compound	system	theory	remark	result
β-Si3N4(0001) with 6.0 NH2 and 6.0 NH per nm²	band of the antisymmetric N-H stretch of hydrogen-bonded NH2 bonded to Hf and Si (one mode per cell) at the reacting site after the step N-H* + Hf(OMe)4 → N-Hf(OMe)3* + MeOH, 1.5 nm² cell	rev-vdW-DF2	not checked against measurements; the product may have lower forms	absolute IR intensity A per cell (E-field perpendicular to the surface) 19 km/mol
gas-phase reaction SbH2(OSiMe3) → SbH2 + OSiMe3	-	r2SCAN-D4//PBE0-D3(BJ)	not checked against measurements	DH_298 (bond dissociation enthalpy) 313.4 kJ/mol
polar orthorhombic (Pca21) Hf0.5Zr0.5O2 with Ge on 6.25% of the cation sites and uncompensated vacancies on 3.12% of the O sites	stress-free, one quasi-random Hf15Zr15Ge2O62 cell, single domain, axis 1 the long one and 3 along the polarization as counted from fluorite	PBEsol	not checked against measurements	e31 -1.46 C m⁻²; e32 -1.65 C m⁻²; e15 -0.39 C m⁻²; e24 0.68 C m⁻²
single N-for-O substitution in an amorphous oxide with cation composition In:Ga:Zn = 5:1:3	½N2 and ½O2 reservoirs, electron chemical potential at the CBM, O site with Ga/Zn/In bonds of 1.79/1.88/2.10 Å in the defect-free cell	r²SCAN	a learned potential made the glass; not checked against measurements, and a related check on crystals missed; a single hole may be bound too weakly; one site in one model	E^f (q = 0) 4.66 eV
adlayer of N(CH3)2 on the Al termination of RuAl(100)	slab cell with a surface area of 1.07 nm²	rev-vdW-DF2	not checked against measurements; a forced packing, past saturation; the program warned about an electronic state	average formation energy ΔE_form per adsorbed species at 7.4 adsorbates/nm², with gaseous CH4, NH3 and H2 as references 2.36 eV
reaction chd* → cyclo[CH2CHCHCHCHCH]* + H* on Ru(0001) precovered with 1.9 (EtCp) per nm²	1.59 nm² cell, chd: 1,3-cyclohexadiene	rev-vdW-DF2	-	stretched C-H bond length in the TS geometry (bond breaking) 1.34 Å; ν‡ (magnitude of the imaginary frequency, fixed slab) 266 1/cm; net Bader charge of the adsorbate at the transition state -0.47 e; change in forward activation energy on including zero-point energy -0.11 eV
Cd-doped antipolar orthorhombic Pbca Hf0.5Zr0.5O2 with 6.25% Cd on the cation sites and 3.12% charge-compensating O vacancies on the O sites	fully relaxed, single Hf15Zr15Cd2O62 SQS	r2SCAN+rVV10	-	volume/cation 33.52 Å³
reaction Ti(C6H6)2* → Ti(cyclo[CCHCHCHCHCH])(C6H6)* + H* on Si-terminated C54-TiSi2(111)	-	optB88-vdW//rev-vdW-DF2	the same calculation in rev-vdW-DF2 missed its lab check	activation energy (E_a) relative to the adsorbed reactant state 0.70 eV; transition-state energy referenced to the vapor-phase reactant -0.46 eV
SiO2 on the polar faces of 4H-SiC (model 4)	C atom (bonded to 3 Si at 1.78 to 1.79 Å; 2.1 Å from the defect's centre; 3.1 Å into the 4H-SiC from the interface at the C face (000-1) of 4H-SiC) at a Si vacancy (charge -3; spin moment 1 μB; 3.9 Å into the 4H-SiC from the interface at the C face (000-1) of 4H-SiC) in a stack	PBEsol ΔSCF on HSE06 geometries	atoms' shifts narrowly missed their lab check; one small model of the interface; the mean of any spin-split line	C 1s BE shift (reference: mean peak position inside defect-free 4H-SiC) -2.66 eV
dried amorphous SiO2, with strained, exposed Si and 1.4 free OH per nm²	O atom (in C4H10O3P; bonded to P, and to Si of the surface) of reacted BuPO3H2 (split into C4H10O3P (on Si) and H (on O)), coverage 0.69 per nm²	r2SCAN on r2SCAN+rVV10 geometries	one small patch, and a learned potential made the glass; the surface is metastable, as it has a lower form; other products may be lower	ground-state Bader charge of O -1.59 e; atoms-in-molecules (AIM) charge on O with the core vacancy present and its charge counted -0.91 e; core-hole-induced increase in the adsorbate's Bader electron count (overestimates CT) 0.14
tetragonal (P42/nmc) ZrO2 with Al on 6.25% of the cation sites and compensating vacancies on 1.56% of the O sites	stress-free, one quasi-random Zr30Al2O63 cell	r2SCAN+rVV10	-	volume/cation 33.29 Å³
gaseous SiMe2(OCH2CF3)	name: dimethyl(2,2,2-trifluoroethoxo)silicon	ωB97M-V//ωB97X-D3(BJ)	not checked against measurements	adiabatic electron affinity EA_ad 1.45 eV